formula, system, theory, total carbon spin population [electrons], total hydrogen spin population [electrons]
cubic diamond (carbon), "H–C complex (H_i–C_i), spin-1/2 center with charge 0, near-Cs symmetry", DD-PBE0 on HSE06 geometries, 1.00, 0.00